crystal	theory	remark	harmonic Gibbs free energy of adsorption at 10 Pa and 200 °C [eV]	harmonic Gibbs free energy of adsorption at 10 Pa and 300 °C [eV]	harmonic Gibbs free energy of adsorption at 10 Pa and 400 °C [eV]
CH3CH(CH3)NCHCHNC(CH2)CH3 surface species on a NiAl(100) slab with aluminum termination	r2SCAN+rVV10//rev-vdW-DF2	the same calculation in rev-vdW-DF2 missed its lab check on binding energies	-3.73	-3.38	-3.03